First-principles data

PBEsol gives a neutral Sn vacancy in Zr6RuSn2 (P-62m) (27-atom cell) a DOS near E$_F$ (about ±0.4 eV) of 1.058 states/eV per atom.

PBEsol predicts that Mg$_\text{Ca}^{0}$ in orthorhombic CaMgCu (No. 57) (24 atoms/cell) has a DOS near E$_F$ (about ±0.4 eV) of 0.496 states/eV per atom.

optB86b-vdW predicts that triclinic WTlOBr$_4$ (No. 2) has a DOS near E$_F$ (about ±0.4 eV) of 0.581 states/eV per atom.

HSE06 predicts that Re$_\text{Sr}$ in scheelite-type SrMoO$_4$ (1-in-4 replacement) has a ⟨d$_{NN}$⟩ (dopant site, 8-fold coordination) of 2.410 angstrom and a relative change in mean atomic volume of -8.817 %.

PBEsol predicts that SrSe3 (P-421m) has a G$_H$ of 26.26 GPa, a Young's modulus (Voigt–Reuss–Hill average) of 64.82 GPa, a second-order elastic constant C$_{11}$ of 69.37 GPa, a second-order elastic constant C$_{12}$ of 39.58 GPa, a second-order elastic constant C$_{13}$ of 19.69 GPa and a second-order elastic constant C$_{33}$ of 71.05 GPa.

HSE06+D3(BJ) predicts that Cl substituting for Se in Hf2TaS4Se2 (P-1) (1 in 8) has a DOS near E$_F$ (about ±0.4 eV) of 0.198 states/eV per atom.

HSE06 gives a sheet of Ca2MnI6 (P-31m) (2 layers) a maximum atom-resolved spin moment of 4.554 Bohr magnetons.

r²SCAN predicts that the Cd(Ni) defect in hexagonal barium nickel trioxide (BaNiO3) (P63mc) (sublattice concentration 1/6) (remark: doubtful) has a substitution energy E$_{sub}$ of 3.5 eV.